First-principles data

Task: estimate the LDA result for hcp Co(0001) surface (4.0 Å slab).
Answer: electron work function 3.83 eV
In the lab, it shows a work function of 5.2 eV (single crystal, (0001) face, angle-resolved photoemission).

Q: What does PBEsol give for CNb2O(11-20) surface in P-6m2 (9.0 Å slab)?
A: The electron work function is 4.06 eV.

Task: estimate the HSE06@PBE result for GeSSnTe(010) surface in Cm (4.2 Å slab).
Answer: calculated lowest direct bandgap 1.927 eV

Q: What does WC give for Cd2ClP(11-20) surface in R3m (4.3 Å slab)?
A: The ionization energy is 5.65 eV.

Task: estimate the LAK result for Si3Sr5 in I4/mcm.
Answer: electronic DOS in a window of about ±0.4 eV centered on the Fermi energy 0.384 states/eV per atom

Q: What does PET-OMat-S (machine-learned potential) give for Sn substituting for In (next to 4 As) in In2Ga4P3As3 in P3m1 (1 in 6)?
A: The energy of substitution is 0.41 eV.

Q: What does PBE give for Sn4SiGe3 in Cm?
A: The average distance from Ge to its 4 nearest neighbors is 2.624 Å and the average distance from Si to its 4 nearest neighbors is 2.583 Å.

Task: estimate the PBEsol result for the (11-20) surface of NaYF4 in R-3m (3.9 Å film).
Answer: ionization energy 8.36 eV

Q: What does r²SCAN+D3(BJ) give for carbon on the nitrogen site in MoN2Zr in P-6m2 (on 1 of 18 sublattice sites)?
A: The energy of substitution is 0.93 eV.

Q: What does HSE06@PBE give for AsGa3P2(010) surface in Imm2 (11.8 Å slab)?
A: The calculated bandgap energy is 1.66 eV.

Task: estimate the PBEsol result for C3GeO8 in C2.
Answer: lattice constant a 5.909 Å, cell parameter along the b axis 5.898 Å and c 6.113 Å

Task: estimate the r²SCAN+D3(BJ)-ATM result for monoclinic Cu2GeS3(010) surface (11.3 Å slab).
Answer: ionization energy 5.14 eV

Q: What does PBE give for Ge2IrNiPd2(001) surface in P-4m2 (6.4 Å slab)?
A: The specific surface energy is 1.17 J m-2.

Q: What does PBE give for Cl2Sr(010) surface in Pnnm (6.6 Å slab)?
A: The EA is 2.38 eV.

Task: estimate the PBE+D3(BJ) result for ordered In0.5Ga0.5S in P6_3mc.
Answer: average volume per atom 23.8 Å³ per atom

Task: estimate the PBE result for LiNaNbO6Ta in R3.
Answer: crystallographic density Dx 5.682 g cm⁻³, average distance from each atom to its closest neighbor 1.983 Å, lattice constant a 5.389 Å, c 13.94 Å, average distance from Ta to its 6 nearest neighbors 2.014 Å and average distance from Nb to its 6 nearest neighbors 2.010 Å

Q: What does r²SCAN+rVV10 give for NbS2Se2W in Pm?
A: The average volume per atom is 20.1 Å³ per atom.

Q: What does PBE give for neutral hydrogen in an interstitial position in tetragonal O3W in P4/nmm (periodic cell with 32 atoms) (remark: doubtful)?
A: The maximum atom-resolved spin moment is 0.379 μB.

Task: estimate the PBE result for InSc2GaO6 in R3 (remark: doubtful: it includes the strain energy of another functional's geometry).
Answer: formation energy -2.55 eV atom⁻¹

Q: What does LDA give for a neutral germanium antisite on the silicon site (site 4 of 4) in Ge2Si in P3m1 (48-atom cell, Ge-rich growth conditions) (remark: doubtful: it includes the strain energy of another functional's geometry)?
A: The defect formation energy is 0.09 eV.

Task: estimate the PBE+D3(BJ) result for AgBiBr2Cs2I4 in I4/mmm.
Answer: average volume per atom 41.8 Å³ per atom

Task: estimate the PBEsol result for C54 Si2Ti(001) surface in Fddd (10.6 Å slab).
Answer: average distance from each atom to its closest neighbor 2.518 Å, extent of the slab's atomic coordinates along the surface normal 8.544 Å and shortest nearest-neighbor distance 2.497 Å

Q: What does PBEsol give for cadmium on the gallium site (site 1 of 4) in a sheet of Ga4In2S5Se (on 1 of 12 sublattice sites)?
A: The net spin magnetization integrated over the cell is 1 μB and the maximum atom-resolved spin moment is 0.233 μB.

Q: What does PBEsol give for antimony on the germanium site in a sheet of GeSc2Te4 (on 1 of 4 sublattice sites)?
A: The electron work function is 4.56 eV.